Hf3TaCN3 (Immm) | GGA-PBEsol | bulk elastic modulus: 294 GPa
YHf2N3 (P-3m1) | GGA-PBEsol | bulk elastic modulus: 243 GPa
Zr$_{3}$TiAu$_{4}$Al$_{4}$ (C2/m) | GGA-PBEsol | bulk elastic modulus: 134 GPa
BaIrSiO$_{6}$ (P312) | GGA-PBEsol (remark: doubtful) | bulk elastic modulus: 112 GPa
Cd$_{2}$HgS$_{2}$Te (P3m1) | Stillinger-Weber (force field) | bulk elastic modulus: 54 GPa
BiLi₂RbBr₅Cl (P1) | GGA-PBEsol | bulk elastic modulus: 13 GPa
ZrPd$_{2}$Cd (Fm$\bar{3}$m) | GGA-PBEsol | bulk elastic modulus: 154 GPa
YMg$_{3}$Pt$_{4}$Sb$_{4}$ (P$\bar{4}$3m) | GGA-PBEsol | bulk elastic modulus: 104 GPa